Calculated properties

## Cd1 In4 S1 Sb4 (R3m)
r²SCAN+rVV10 results
average Bader charge of Cd: 0.76 e
average Bader charge of In: 0.57 e
average Bader charge of Sb: -0.52 e
average Bader charge of S: -0.95 e

## Au1 Ge1 Rb1 S3 (C2/m)
r²SCAN+rVV10 results
average Bader charge of Rb: 0.85 e
average Bader charge of Au: 0.03 e
average Bader charge of Ge: 1.41 e
average Bader charge of S: -0.76 e